Compound, Space group, Theory, Calculated widest gap near the Fermi level [eV], Calculated gap between filled and empty levels [eV]
tetragonal SnZn2Se4, P-42m, hybrid DFT (HSE06), 1.355, 1.355